Compound & Space group & System & Functional & Result \\
\hline
monoclinic La$_{2}$MnSnO$_{6}$ & C2/m, #12 & +2% [100] uniaxial strain & DFT-PBEsol & volume per atom 13 A^3/atom \\
orthorhombic SnHfO$_{4}$ & Cmmm, #65 & in the unit cell of SnGeO$_{4}$ & DFT-PBEsol & lowest zone-center optical phonon frequency (negative if imaginary) -153.8 cm-1; mean clamped-ion dielectric constant 4.273 \\